Simulation summary

formula & space group & system & method & remark & photon energy at which the absorption coefficient reaches 1 μm⁻¹ [eV] \\
\hline
KMnVO4 & P321 & gap: HSE06, wavelength: 589, thickness: 500 & r²SCAN+U with independent particles and HSE06's gap, where absorption reaches 1 per μm & - & 4.12 \\
SrPb2TeO6 & R-3, No. 148 & gap: HSE06, wavelength: 589, thickness: 500 & r²SCAN with independent particles and HSE06's gap, where absorption reaches 1 per μm & by direct transitions alone, 0.05 eV above the indirect gap & 4.34 \\
Bi2GeTeO8 & P-1 & gap: HSE06, wavelength: 589, thickness: 500 & r²SCAN with independent particles and HSE06's gap, where absorption reaches 1 per μm & by direct transitions alone, 0.32 eV above the indirect gap & 4.43 \\
LuGaO3 & P63/mmc, No. 194 & gap: HSE06, wavelength: 589, thickness: 500 & r²SCAN with independent particles and HSE06's gap, where absorption reaches 1 per μm & by direct transitions alone, 0.36 eV above the indirect gap & 4.60 \\
AcCuS2 & Pnma, No. 62 & gap: HSE06, wavelength: 589, thickness: 500 & r²SCAN with independent particles and HSE06's gap, where absorption reaches 1 per μm & by direct transitions alone, 0.13 eV above the indirect gap & 1.64 \\
In2Se3 & Cc, No. 9 & gap: G0W0, wavelength: 589, thickness: 500 & r²SCAN with independent particles and G0W0's gap, where absorption reaches 1 per μm & - & 1.92 \\
NaGeCl3 & R-3, No. 148 & gap: G0W0, wavelength: 589, thickness: 500 & r²SCAN+rVV10 with independent particles and G0W0's gap, where absorption reaches 1 per μm & - & 6.02 \\
Cs3AlO3 & P21/c & gap: G0W0, wavelength: 589, thickness: 500 & r²SCAN with independent particles and G0W0's gap, where absorption reaches 1 per μm & 0.51 eV above the gap & 5.40 \\
LiAl(SO4)2 & P-4, No. 81 & gap: HSE06, wavelength: 589, thickness: 500 & r²SCAN with independent particles and HSE06's gap, where absorption reaches 1 per μm & by direct transitions alone, 1.25 eV above the indirect gap & 9.06 \\
vacancy-ordered double perovskite Cs2HfBr6 & - & gap: HSE06, wavelength: 589, thickness: 500 & r²SCAN+rVV10 with independent particles and HSE06's gap, where absorption reaches 1 per μm & - & 4.53 \\
Ba2LuNbO6 & C2/m & gap: HSE06, wavelength: 589, thickness: 500 & r²SCAN with independent particles and HSE06's gap, where absorption reaches 1 per μm & - & 4.54 \\
Cs2O & P21/c, No. 14 & gap: HSE06, wavelength: 405, thickness: 500 & r²SCAN+rVV10 with independent particles and HSE06's gap, where absorption reaches 1 per μm & by direct transitions alone, 0.54 eV above the indirect gap & 2.86 \\
(POCl3)(Cl2) & Pc, No. 7 & gap: HSE06, wavelength: 589, thickness: 500 & r²SCAN+D4 with independent particles and HSE06's gap, where absorption reaches 1 per μm & - & 4.69 \\
ZnIn2S4 & Pc, No. 7 & gap: HSE06, wavelength: 589, thickness: 500 & r²SCAN+rVV10 with independent particles and HSE06's gap, where absorption reaches 1 per μm & - & 2.75 \\
LiTaNi2Sb2 & I-42d, No. 122 & gap: HSE06, wavelength: 589, thickness: 500 & r²SCAN with independent particles and HSE06's gap, where absorption reaches 1 per μm & by direct transitions alone, 0.67 eV above the indirect gap & 1.36 \\
Ca3As4 & Fdd2 & gap: G0W0, wavelength: 589, thickness: 500 & r²SCAN with independent particles and G0W0's gap, where absorption reaches 1 per μm & by direct transitions alone, 0.40 eV above the indirect gap & 1.62 \\
SnI2F2 & Cmce, No. 64 & gap: HSE06, wavelength: 589, thickness: 500 & r²SCAN+rVV10 with independent particles and HSE06's gap, where absorption reaches 1 per μm & by direct transitions alone, 0.06 eV above the indirect gap & 1.37 \\
CsBaCrF6 & P63mc, No. 186 & gap: own, wavelength: 589, thickness: 500 & r²SCAN+U with independent particles and r²SCAN+U's gap, where absorption reaches 1 per μm & - & 4.47 \\
LiMnF4 & P1, No. 1 & gap: HSE06, wavelength: 589, thickness: 500 & r²SCAN+U with independent particles and HSE06's gap, where absorption reaches 1 per μm & by direct transitions alone, 0.90 eV above the indirect gap & 4.13 \\
Mg2CoO3 & Immm, No. 71 & gap: HSE06, wavelength: 400, thickness: 500 & r²SCAN+U with independent particles and HSE06's gap, where absorption reaches 1 per μm & by direct transitions alone, 0.24 eV above the indirect gap & 4.53 \\
LiBiF4 & I41/a & gap: HSE06, wavelength: 589, thickness: 500 & r²SCAN with independent particles and HSE06's gap, where absorption reaches 1 per μm & by direct transitions alone, 0.26 eV above the indirect gap & 6.53 \\
Ba2LaInSe5 & Cmc21, No. 36 & gap: HSE06, wavelength: 589, thickness: 500 & r²SCAN+rVV10 with independent particles and HSE06's gap, where absorption reaches 1 per μm & - & 2.06 \\
Cs2CdI4 & C2221, No. 20 & gap: HSE06, wavelength: 589, thickness: 500 & r²SCAN+rVV10 with independent particles and HSE06's gap, where absorption reaches 1 per μm & - & 4.11 \\
NaLuS2 & R-3m, No. 166 & gap: HSE06, wavelength: 589, thickness: 500 & r²SCAN with independent particles and HSE06's gap, where absorption reaches 1 per μm & by direct transitions alone, 1.06 eV above the indirect gap & 4.34 \\